Computed values

HSE06 gives O vacancy with added N near the amorphous HfO$_{2}$/amorphous InGa$_{3}$Zn$_{2}$O$_{8}$ interface (a-InGa$_{3}$Zn$_{2}$O$_{8}$ side of interface 1, d = 1.4 Å) (remark: one site in one model; a metastable level; the glass itself may hold the carrier; includes a wider rearrangement of the stack; an unsure charge correction; this method missed its lab check) a (+2/+1) charge transition level above the a-InGa$_{3}$Zn$_{2}$O$_{8}$ VBM of 2.47 eV.